First-principles data

Compound; Space group; System; Functional; Remark; Result
reaction Rh(Me-amd)(CO)2* → Rh(Me-amd)(CO)* + CO* on Rh(111) precovered with 11.4 Al per nm²; -; 1.57 nm² cell, Me-amd: N,N'-dimethylacetamidinate; harmonic transition-state theory on rev-vdW-DF2; "this method missed its lab check on clean surfaces' barriers; the layer has a lower arrangement that the search missed; the barrier may be far too high, as the path may not begin at the reactant's lowest pose; the surface itself rearranges; the search may have missed a lower arrangement of the layer; only an estimate, as no saddle converged; may be too fast, as any rise to the separated fragments isn't counted"; log10 of the reactive uptake coefficient per gas-surface collision at T = 300 °C 0.0
clean Ge(100)-p(2×2) surface with asymmetric dimers; -; "Zr atom (in C9H17N2Zr; bonded to 2 N and 5 C, and to Ge of the surface) of the adsorbed product of the step ZrCp(NMe2)3 → Zr(C5H5)(NMe2)2* + NMe2*, coverage 0.78 per nm²"; PBEsol ΔSCF on r2SCAN+rVV10 geometries; "its lab check passed, but had no case like this; its calibration, in a metal, may not carry over; the product may have lower forms; less sure, as electrons probably drifted into a level that the hole pulls down; less sure for a transition metal in a compound"; binding energy E_b of the zirconium 3d5/2 level with respect to the vacuum level of the surface without adsorbates (calibrated to one measured line) 185.22 eV
otherwise clean AlN(11-20); -; "reaction H2O(g) + Cl* → OH* + HCl(g) (exchange with a surface group; the molecule's H atom bonds to the surface group's Cl atom, and the rest of the molecule stays on the surface) at a surface Al atom, a neighbouring N bears H, 1.07 nm² cell"; r2SCAN+rVV10; -; change in outward dipole moment per cell from the pre-reaction to the post-reaction surface (any gaseous product removed) 0.10 e Å
the reaction Hf(NH)F2* → Hf(HF)NF* on Hf/N-terminated HfN(100); -; -; RPBE//rev-vdW-DF2; this method puts whole depositions too far uphill; reaction energy with each species adsorbed separately 2.67 eV
BaF2(111); -; reaction Ba* + 2 F* + 2 Al(CH3)3(g) → Ba vacancy + Ba(CH3)2(g) + 2 AlF(CH3)2(g) at a top Ba atom (originally bonded to 7 F), 1.48 nm² cell; ωB97M-V//r2SCAN+rVV10; r2SCAN+rVV10 missed its lab check on which materials etch; net reaction energy per atom removed 7.71 eV
the gas-phase protolysis RuF5 + H2O2 → Ru(OOH)F4 + HF; -; -; CCSD(T)//ωB97X-D3(BJ); the same calculation in ωB97M-V missed its lab check on transition metals' reaction enthalpies; 298 K reaction enthalpy -73.3 kJ/mol
Ir(111)-(2×2)-O (θ = 1/4, fcc sites); -; "surface Ir atom (bonded to 9 Ir, and to F of the adsorbate; 1.2 Å below the adsorbate-free surface's top heavy atom; one of 2 alike) beside intact adsorbed TiF4, coverage 0.98 per nm²"; RPBE ΔSCF on r2SCAN+rVV10 geometries; "its lab check passed, but had no case like this; partly dissociated, with a bond stretched by over 18%; a bond of the surface opens"; "Ir 4f7/2 BE (vs. E_F, one-point calibration to experiment) 60.59 eV; Ir 4f7/2 binding energy shift relative to the substrate peak -0.21 eV"
low quartz (SiO2); -; complex of Hf substituting for Si and Zr substituting for Si (Hf_{Si}–Zr_{Si}), charge +1, spin 1/2, about C1 symmetry, nucleus: O with 1 Si at 1.62 Å and 1 Zr at 1.90 Å, 2.52 Å from the atom with the most spin; r2SCAN on HSE06 geometries; -; "oxygen-17 quadrupole coupling constant (QCC) -2.40 MHz; atomic spin population (Voronoi partitioning) 0.050 electrons"
aqueous cleavage of the Ge-O bond of Ge(OH)3-OSiH3 (a cluster model of SiGe's oxide) by oxalic acid; -; 3 further explicit waters, etchant at 1 mol/L, associative path; ωB97M-V/SMD//B3LYP-D4; "this method missed its lab check; in ωB97M-V/SMD it lies below a neighboring minimum, so is no barrier from that side"; "Gibbs free energy of the fourth transition state (H transfer) relative to the separated reactants at 25 °C 4.9 kJ/mol; relative Gibbs energy of transition state 6 (separated reactants = 0), H transfer, 25 °C 28.5 kJ/mol"
tetragonal BaTiO3; -; La substituting for Ti (La_{Ti}); HSE06; "the perfect host is probably unstable at 0 K; not checked against measurements"; maximum stable charge state 1 e
Al4Sb3As; P-43m, #215; Ir substituting for Al (Ir_{Al}), an ordered alloy; r2SCAN+rVV10 with HSE06 band edges; a lower state may be missing; "E_ZPL (electron capture, initial charge +1) 0.90 eV; Franck–Condon relaxation energy on electron trapping by the +1 charge state 0.13 eV; average vibrational quantum for electron capture by a centre of charge +1 26 meV; lower bound on the HR factor for electron capture at charge +1 4.9; classical NMP barrier (e⁻ capture, initial charge state +1) 1.19 eV; PL FWHM (300 K, electron capture, initial charge +1) 0.20 eV"
C; Fd-3m, #227; Pd substitutional (Pd_{C}), charge -1, spin 3/2, about Td symmetry, nucleus: C with 4 C at 1.49 to 1.56 Å, 2.58 Å from the atom with the most spin, mean of 12 alike; HSE06; -; "isotropic HFCC for ¹³C -3.41 MHz; ¹³C anisotropic hyperfine parameter b (A∥ = a + 2b) 0.50 MHz; atomic spin population (Voronoi partitioning) 0.010 electrons; integrated s spin density inside the atomic PAW sphere -0.002 electrons; net p-electron spin within the atom's projector augmented-wave sphere -0.009 electrons"
tin at the coincidence interface of iridium (111) with silicon-terminated 3C-SiC(111); -; one solute atom per 0.77 nm², matched at 4:3 surface cells, rotated by 30°, SiC strained by 1.9% and 1.9%; RPBE; "the same calculation in r2SCAN missed its lab check; an idealized interface, with no sites tried inside the SiC; the conductor would break within itself first; includes a transfer of charge that parted faces wouldn't have"; Rice-Wang strengthening energy per solute atom (positive = strengthening, negative = embrittling), solute remaining on the SiC surface -1.54 eV
GaN; -; complex of P substituting for N and a F interstitial (P_{N}–F_{i}), charge +3, C1 symmetry, local vibrational mode: the 3rd highest of 5, mainly a stretch of Ga-P, in a phonon gap; r2SCAN; the structure may be metastable in r2SCAN; "proportion of the vibrational mode's kinetic energy localised on the phosphorus of the defect 0.29; normalized kinetic energy distribution (KED) weight in the mode for a neighboring N atom 1.71 Å away from the defect's P 0.26; normalized kinetic energy distribution (KED) weight in the mode for a neighboring N atom 1.78 Å away from the defect's P 0.18; fraction of the mode's kinetic energy on a Ga atom 2.15 Å from the defect's P atom 0.11; fraction of the mode's kinetic energy on a Ga atom 2.46 Å from the defect's P atom 0.03; vibration angle of the defect's P atom with respect to the c-axis 71 degrees"
perovskite (SrTiO3)_8 containing 6 Sr-site Nd and 6 Ti-site Al; -; one quasi-random cell, stress-free, space group Amm2, pseudocubic axes a ≤ b ≤ c, single domain at 0 K and fixed strain; PBEsol; "not checked against measurements; omits the quantum motion that keeps real SrTiO3 non-polar"; "dielectric constant along a between fields of ±1 MV/cm 33.0; induced polarization along the a axis at E = 1 MV/cm 2.83 μC cm⁻²; energy stored per unit volume at 1 MV/cm in the a direction 1.41 J/cm³"
a-InGaZnO4 model prepared by cooling at 3 K/ps; -; "In atom (neighbours O at 2.04, 2.07, 2.10, 2.24, 2.30 and 2.62 Å; nearest metal Ga at 2.95 Å; 3.1 Å from the defect) at interstitial H (charge +1; as a hydroxyl; nearest metals Ga at 2.5 Å, In at 2.7 Å, Ga at 2.9 Å, In at 3.1 Å and Zn at 3.1 Å)"; HSE06 on r2SCAN geometries; "such values missed their lab check, which had only other elements; a learned potential made the glass"; "¹¹⁵In quadrupolar coupling constant C_Q 311 MHz; η_Q 0.71"
gaseous iPr; -; name: isopropyl radical; G0W0@ωB97X-D3(BJ)//ωB97X-D3(BJ); not checked against measurements; "vertical ionization energy from occupied level 7 (counted from the HOMO, degenerate levels as one) 14.6 eV; vertical ionization energy from occupied level 8 (counted from the HOMO, degenerate levels as one) 15.2 eV; vertical ionization energy from occupied level 9 (counted from the HOMO, degenerate levels as one) 15.8 eV; vertical ionization energy from occupied level 10 (counted from the HOMO, degenerate levels as one) 18.7 eV; vertical ionization energy from occupied level 11 (counted from the HOMO, degenerate levels as one) 19.3 eV; vertical ionization energy from occupied level 12 (counted from the HOMO, degenerate levels as one) 22.7 eV"
CdF2 (bulk); Fm-3m; etch reaction CdF2(s) + Hacac(g) → CdF(acac)(g) + HF(g); RPBE//r2SCAN+rVV10; only r2SCAN+rVV10 has a lab check's verdict; net reaction energy per atom removed 1.37 eV
an O vacancy near the interface of Al2O3 on Ge(001); -; 0.4 Å into the amorphous Al2O3 from interface 1, the upper (001) face of Ge against Al2O3, at a site bonded to 1 Al + 2 Ge, Fermi level at the VBM of Ge, against O2 molecules; HISS; "one site in one model; not converged with the cell's size; not checked against measurements"; formation energy for a defect charge of 0 3.13 eV
bare, unpassivated (-111) surface of the monoclinic polymorph of HfO2; -; "O atom (bonded to H and O, and to Hf of the surface; donating an H bond to O) of intact adsorbed H2O2, coverage 0.76 per nm²"; HSE06 ΔSCF on r2SCAN+rVV10 geometries; "its lab check passed, but had no case like this; at best metastable, as a reacted form is lower; less sure, as electrons probably drifted into a level that the hole pulls down"; "binding energy E_b of the oxygen 1s level with respect to the vacuum level of the surface without adsorbates (calibrated to one measured line) 538.34 eV; O 1s binding energy shift relative to the substrate peak 2.86 eV"
bare Ru(10-10) surface; -; ordered monolayer of the carboxylic acid C13H26O2 (R-COOH → RCOO* + ½ H2, R = dodecyl), 3.49 molecules per nm², 2 per cell; rev-vdW-DF2; not checked against measurements; "ΔE_rxn per molecule (vs uncoated surface + gas, negative if favourable) -2.72 eV; area-normalised energy of reaction between the uncoated substrate and the vapour (negative when exothermic) -9.5 eV/nm²; work function of the bare surface 5.03 eV"
In2O3 (amorphous); -; "In atom (neighbours O at 2.09, 2.11, 2.21, 2.23, 2.30 and 2.42 Å; nearest metal In at 3.06 Å; 4.39 Å from the defect) at an O vacancy holding one H (charge 0; as H on metal; the missing O was bonded to 4 In; nearest metals In at 2.4 Å, In at 2.5 Å, In at 2.5 Å, In at 2.5 Å and In at 2.6 Å)"; r2SCAN; "a learned potential made the glass; it may ionize in a larger cell; this form is never the stable one in HSE06"; "local s spin magnetization inside the PAW sphere 0.003 electrons; α minus β p-electron population in the atom's PAW sphere 0.002 electrons; d spin density integrated over the atom's PAW sphere 0.001 electrons"
amorphous Ta2O5 with 4.7 OH per nm²; -; "O atom (in C8H20N2OTa; bonded to H and Ta) of the adsorbed product of the step O-Ta(NtBu)(NEt2)2* + H2O → O-Ta(NtBu)(NEt2)(OH)* + HNEt2 (earlier: Ta(NtBu)(NEt2)3 binds at O-H and loses NEt2 as HNEt2), coverage 0.79 per nm²"; r2SCAN on r2SCAN+rVV10 geometries; "one small patch, and a learned potential made the glass; the surface is metastable, as it has a lower form; the product may have lower forms"; "O Bader charge (ground state) -1.24 e; final-state Bader charge of O, including the core-hole charge -0.73 e; core-hole-induced increase in the adsorbate's Bader electron count (overestimates CT) 0.13"
protonolysis reaction HfI4(g) + CH3CH2OH(g) → Hf(CH3CH2O)I3(g) + HI(g); -; -; transition-state theory with Eckart tunneling on PBE0-D3(BJ)//ωB97X-D3(BJ); the same calculation in ωB97M-V missed its lab check on rates; "decadic logarithm of the reaction rate constant in cm³ per molecule per second at 100 °C in the high-pressure limit -14.0; decadic logarithm of the reaction rate constant in cm³ per molecule per second at 200 °C in the high-pressure limit -14.0; decadic logarithm of the reaction rate constant in cm³ per molecule per second at 300 °C in the high-pressure limit -14.0; decadic logarithm of the reaction rate constant in cm³ per molecule per second at 400 °C in the high-pressure limit -14.0"